Formula	Symmetry	Case	Theory	Result
Na2 Se3 Sn2	P2_1/c	-	r2SCAN+rVV10	V/N 27 Å³/atom
Ga2 O7 Si2	P2_1/c	-	r²SCAN	separation between the STH level and the top of the valence band 2.64 eV; stabilisation energy of the self-trapped hole relative to the delocalised hole 1.099 eV
Fe1 Li4 Nb1 O12 W2	P1	neutral O vacancy	r2SCAN+U	change in total cell magnetization due to one vacancy 0.00 μB
Bi1 Ca1 F1 Se2	P4/nmm	-	HSE06+D3	calculated bandgap 0.9 eV
Mo2 O6 Ta1	P4_2nm	-	r2SCAN+U+rVV10	magnetic moment per atom 0.0 Bohr magnetons per atom
Ag2HgGeSe2S2	C2	-	r²SCAN	V/N 25 Å³/atom
(331)-oriented Al7 Cu16 Zr6 surface	Fm-3m	-	r²SCAN	surface energy 2.1 J m-2
(10-10)-oriented D019 Ti3Ga surface	P6_3/mmc	-	r²SCAN	surface energy 2.1 J m-2
Cu1 Nb2 Te4	Pm	-	r2SCAN+rVV10	elastic shear modulus 34 GPa; E 86 GPa
B2 Ba1 O6 Zr1	R-3c	neutral O vacancy	r²SCAN	change in total cell magnetization due to one vacancy 0.00 μB
(101)-oriented Bi2 K1 Sr1 surface	C2/m	-	r²SCAN	surface energy 0.2 J m-2
(100)-oriented Ag1 P1 S1 surface	I-4	-	r2SCAN+rVV10	surface energy 0.3 J m-2
Ga2 O6 Sr3	I4/mmm	-	r2SCAN+rVV10	ρ 5.59 g cm⁻³; energy relative to competing phases 3 meV atom⁻¹; cohesive energy 5.35 eV/atom
In1 N1 Ti2	P6_3/mmc	neutral In vacancy	PBEsol	change in total cell magnetization due to one vacancy 0.00 μB
(100)-oriented Suzuki-type Na6CdCl8 surface	-	-	r2SCAN+rVV10	semilocal electron affinity χ = E_vac − EC 2.24 eV; semilocal ionization energy 7.06 eV
Ce2 Cu1 Ga3	P3m1	-	r²SCAN	ρ 6.99 g cm⁻³; energy relative to competing phases 11 meV atom⁻¹; cohesive energy 3.98 eV/atom; total DOS at the Fermi energy 0.33 per eV per atom